Simulation summary

Formula	Space group	Case	Method	Result
tetragonal zirconium silicon selenide	No. 129	wavelength: 633, thickness: 10	PBEsol	minimum plasma frequency over polarization directions 1.55 eV; reflectance at 633 nm 45 %; plasmonic quality factor −ε1/ε2 at 633 nm 0.00; L* colour parameter 73; redness (a*) 0.00; CIE b* -1
tetragonal SrPtN	No. 131	-	r2SCAN	E_form -0.82 eV atom⁻¹